DFT results

* V2Zn4O (R-3m): r2SCAN meta-GGA calculated density 7.07 g cm⁻³, decomposition energy ΔEd (compound minus competing phases) 79 meV/atom, crystal binding energy relative to isolated atoms 3.22 eV/atom, DOS at EF 0.19 per eV per atom
* uranium nickel boride UNi4B2 (P42/mnm): r2SCAN meta-GGA calculated density 10.80 g cm⁻³, crystal binding energy relative to isolated atoms 5.52 eV/atom, DOS at EF 0.78 per eV per atom